Calculations on RbBiTeSe (R3m) with r²SCAN+rVV10 yield a formation energy of -0.80 eV per atom.
Calculations on K₂PdU₃O₁₂ (R3̄m) with DFT (r2SCAN) yield a formation energy of -2.60 eV per atom.
With DFT (r2SCAN), we obtain for InNb₄S₈ (P6₃/mmc) a formation energy of -1.21 eV per atom.
Calculations on ScPdAgIn (F4̄3m) with DFT (r2SCAN) yield a formation energy of -0.59 eV per atom.
With r²SCAN+rVV10, we obtain for C11H15NO7S2V (P-1) a formation energy of -0.52 eV per atom.
Calculations on fcc Th with DFT (r2SCAN) yield a formation energy of 0.00 eV per atom.
With r²SCAN+rVV10, we obtain for InHTe (C2/m) a formation energy of -0.27 eV per atom.
Calculations on half-Heusler ZrRhBi with DFT (r2SCAN) yield a formation energy of -0.84 eV per atom.
With r²SCAN+rVV10, we obtain for Cs₂CaZnAs₂ (Ibam) a formation energy of -0.80 eV per atom.
Calculations on BiMg₃₀VO₃₂ (P4/mmm) with r²SCAN+U yield a formation energy of -2.86 eV per atom.
With DFT (r2SCAN), we obtain for K2NdP5O15 (Cc) a formation energy of -2.61 eV per atom.
With DFT (r2SCAN), we obtain for BaPt₅Sn₂ (Immm) a formation energy of -0.54 eV per atom.
Calculations on MgPdZn₄ (F4̄3m) with DFT (r2SCAN) yield a formation energy of -0.32 eV per atom.
With DFT (r2SCAN), we obtain for La3CoGa3Si2 (P-62m) a formation energy of -0.59 eV per atom.
Calculations on Fe₄Ni₅Pt (C2/m) with DFT (r2SCAN) yield a formation energy of -0.15 eV per atom.
Calculations on HgMn(SeO₄)₂ (C2/m) with r²SCAN+U yield a formation energy of -1.00 eV per atom.
With DFT (r2SCAN), we obtain for Mg₃In₄Ga₂ (C2/c) a formation energy of -0.06 eV per atom.
Calculations on Zn2(SeO3)Cl2 (P21/c) with r²SCAN+rVV10 yield a formation energy of -1.30 eV per atom.
Calculations on K₂TlNiF₆ (R3̄) with r²SCAN+U yield a formation energy of -2.49 eV per atom.
Calculations on CrRhAsO₆ (P3̄1c) with r²SCAN+U yield a formation energy of -1.49 eV per atom.
With r²SCAN+rVV10, we obtain for Ag₂PdAuI₆ (P1̄) a formation energy of -0.17 eV per atom.
With r²SCAN+U, we obtain for MnMoO₄ (Cmcm) a formation energy of -2.05 eV per atom. When MnMoO4 (monoclinic, C2/m) is measured, the formation enthalpy is -1191.6 kJ/mol, or -2.0584 eV/atom (298 K).
With DFT (r2SCAN), we obtain for PaIrPd₂ (P4/mmm) a formation energy of -0.85 eV per atom.
Calculations on CsKSiOS₂ (P1̄) with r²SCAN+rVV10 yield a formation energy of -1.80 eV per atom.
Calculations on Co₂PtSi₄ (R3̄m) with DFT (r2SCAN) yield a formation energy of -0.42 eV per atom.
With DFT (r2SCAN), we obtain for LaRuGeF (P4/nmm) a formation energy of -1.97 eV per atom.
Calculations on CsRb₃Th₂Te₆ (C2/m) with r²SCAN+rVV10 yield a formation energy of -1.42 eV per atom.
With DFT (r2SCAN), we obtain for Ti₆AgBi (Amm2) a formation energy of -0.06 eV per atom.
With DFT (r2SCAN), we obtain for Ca₄Cu₂Ga₃ (C2/m) a formation energy of -0.31 eV per atom.
With DFT (r2SCAN), we obtain for DyS (Fm-3m) a formation energy of -2.28 eV per atom.
Calculations on CaSc3Pd4 (R-3m) with DFT (r2SCAN) yield a formation energy of -0.83 eV per atom.
With r²SCAN+U, we obtain for Ba2La2CoTe2O12 (R-3) a formation energy of -2.52 eV per atom.